Computed values

1. LiO3Ru (#15): r2SCAN bulk modulus B 91 GPa
2. BaCaPd4Si4 (#129): r2SCAN bulk modulus B 62 GPa
3. Hf3KN9OSr4Ti2 (#129): r2SCAN bulk modulus B 114 GPa
4. K2BeSiS4 (C2): r2SCAN bulk modulus B 21 GPa
5. As4Ge2Sn (#82): r2SCAN+rVV10 bulk modulus B 49 GPa
6. BCaClN2Sr (#62): r2SCAN bulk modulus B 57 GPa
7. GeAs4Se8 (F-43m): r2SCAN+rVV10 bulk modulus B 40 GPa
8. NaCu9 (P4/nmm): r2SCAN+rVV10 bulk modulus B 53 GPa
9. S8Se5Ta32 (#44): r2SCAN+rVV10 bulk modulus B 110 GPa
10. NiAg6Au17 (Immm): r2SCAN bulk modulus B 141 GPa
11. BiCa3I3 (#47): r2SCAN+rVV10 bulk modulus B 25 GPa
12. Hf4TlC2Bi3 (R-3m): r2SCAN bulk modulus B 65 GPa
13. PbSnTe2 (#123): r2SCAN+rVV10 bulk modulus B 46 GPa
14. Co4NbP2 (#136): r2SCAN bulk modulus B 224 GPa
15. YNbN2 (Pnma): r2SCAN bulk modulus B 223 GPa
16. Ga2Zr (#74): r2SCAN bulk modulus B 119 GPa
17. ReSeTe (#216): r2SCAN+rVV10 bulk modulus B 86 GPa
18. AlCuHgMgTe4 (#82): r2SCAN bulk modulus B 46 GPa
19. O4Pb2Th (#139): r2SCAN+U bulk modulus B 40 GPa
20. Fe6Co4AuGa (P4/mmm): r2SCAN bulk modulus B 179 GPa
21. U2Mo2C3 (C2/m): r2SCAN bulk modulus B 147 GPa
22. AlCsO10Th2Ti2 (#14): r2SCAN bulk modulus B 93 GPa
23. P2Si2Zr5 (#64): r2SCAN bulk modulus B 144 GPa
24. Rb2CoTe3O12 (C2/m): r2SCAN+U bulk modulus B 58 GPa
25. Sn2Zr (#70): r2SCAN bulk modulus B 95 GPa
26. Sc4AsS3 (I4/mmm): r2SCAN+rVV10 bulk modulus B 104 GPa
27. PrPtSb (#186): r2SCAN bulk modulus B 96 GPa
28. Gd4Cr4SiO20 (C2/m): r2SCAN bulk modulus B 92 GPa
29. As6O25Si5 (#2): r2SCAN bulk modulus B 76 GPa
30. NiP2 (#58): r2SCAN bulk modulus B 153 GPa
31. Ac3MgIr (Cmcm): r2SCAN+rVV10 bulk modulus B 31 GPa
32. PdTl2 (I4/mcm): r2SCAN bulk modulus B 66 GPa